Q: What does r²SCAN give for Ge on Si's site next to S on C's site in 4H-SiC (space group P63mc) (on the hexagonal site of C and the hexagonal site of Si, net spin 1 μB at charge +1 and 0 μB at charge 0) (remark: the pair isn't bound at some charges)?
A: The configuration coordinate displacement ΔQ for the +1/0 transition is 1.15 amu^½ Å and the peak atomic displacement for the +1/0 charge-state pair is 0.17 angstrom.

Q: What does HISS give for the Vac_N–As_N complex in gallium nitride (total magnetic moment 0 μB for q = +1 and 1 μB for q = 0, metastable configuration at q = +1)?
A: The configuration coordinate displacement ΔQ for the +1/0 transition is 3.19 amu^½ Å and the peak atomic displacement for the +1/0 charge-state pair is 0.21 angstrom.

Task: estimate the DD-r2SCAN result for La on Hf's site in HfO2 (space group Pca21) (net spin 1 μB at charge 0 and 0 μB at charge -1) (remark: the same atoms are lower as another defect).
Answer: configuration coordinate displacement ΔQ for the 0/-1 transition 3.24 amu^½ Å and peak atomic displacement for the 0/-1 charge-state pair 0.24 angstrom

Task: estimate the DD-r2SCAN result for the Sr_Hf defect in HZO (space group Pc) (μ_tot(q = +2) = 2 μB, μ_tot(q = +1) = 1 μB) (remark: the same atoms are lower as another defect).
Answer: configuration coordinate displacement ΔQ for the +2/+1 transition 3.48 amu^½ Å and peak atomic displacement for the +2/+1 charge-state pair 0.31 angstrom

Task: estimate the r²SCAN result for the Bi_Si–Au_Si complex in silicon (total magnetic moment 3 μB for q = +1 and 2 μB for q = 0, metastable configuration at q = 0) (remark: the spin is unsure).
Answer: configuration coordinate displacement ΔQ for the +1/0 transition 2.22 amu^½ Å and peak atomic displacement for the +1/0 charge-state pair 0.11 angstrom

Task: estimate the HISS result for the Vac_O–F_O complex in α-alumina (total magnetic moment 0 μB for q = +3 and 1 μB for q = +2, metastable configuration at q = +3) (remark: the pair isn't bound at some charges).
Answer: configuration coordinate displacement ΔQ for the +3/+2 transition 1.90 amu^½ Å and peak atomic displacement for the +3/+2 charge-state pair 0.20 angstrom